{"formula": "Bi2Ca6AsP", "sg": "#14", "case": "vacant Ca site, site 4e at 0.36 0.2 0.05", "xc": "r2SCAN+rVV10 with HSE06 band edges", "luminescence band width at 300 K for capture of an electron by the defect with charge -1 [eV]": 0.33}
{"formula": "xenotime YPO4", "case": "S-for-O substitution", "xc": "r2SCAN with HSE06 band edges", "remark": "further charges may be stable", "luminescence band width at 300 K for capture of an electron by the defect with charge +2 [eV]": 1.12}
{"formula": "AgLaBaSe2S", "sg": "#63", "case": "H interstitial defect", "xc": "r2SCAN+rVV10 with HSE06 band edges", "PL FWHM (300 K, hole capture, initial charge -1) [eV]": 0.44}
{"formula": "Ruddlesden-Popper HfSr2O4", "case": "vacant Sr site", "xc": "r2SCAN with HSE06 band edges", "remark": "further charges may be stable; The perfect crystal gains by a distortion that a defect or a carrier set off in another calculation, so it is probably unstable at 0 K, and these numbers are for the undistorted form", "luminescence band width at 300 K for capture of an electron by the defect with charge -1 [eV]": 0.70}